Calculated properties

With G0W0 from r2SCAN (with r2SCAN's spin-orbit coupling added), we obtain for MgPb2O5 (Cmcm, orthorhombic) a minimum vertical band gap from one-shot GW with spin-orbit coupling of 1.88 eV and a calculated Eg,dir − Eg (G0W0+SOC) of 0.32 eV.
Calculations on CaCu5 (P6/mmm) with r2SCAN meta-GGA yield a magnetic moment of 0.00 Bohr magnetons per atom.
With r2SCAN meta-GGA, we obtain for the (111) surface of CdYCaNaF8 (Pmmm, orthorhombic) a surface energy γ of 0.47 J m⁻².
Calculations on Ga15BiTe8Se32 (I-4, tetragonal) with HSEsol yield a calculated energy gap of 1.77 eV.
Calculations on HgCu2SiSeS3 (Cm, monoclinic) with HSE06 hybrid DFT yield a calculated smallest direct band-gap energy Eg,dir of 1.39 eV and a calculated band gap in the presence of spin-orbit coupling of 1.39 eV.
With r2SCAN meta-GGA, we obtain for the (110) surface of Sr2Cu9Al (Cmmm) (remark: on the SrCu side of (110), O next to Sr, H to Cu and Sr) a r2SCAN activation energy for dissociation of adsorbed H2O of 0.05 eV and a r2SCAN transition-state energy for H2O dissociation of -0.829 eV.
With r2SCAN+rVV10, we obtain for AlCdAgTe3 (P-4, tetragonal) a calculated energy gap of 1.32 eV.
With r2SCAN+rVV10, we obtain for Cd3ClF5 (R-3m, rhombohedral) a bulk elastic modulus of 55 GPa.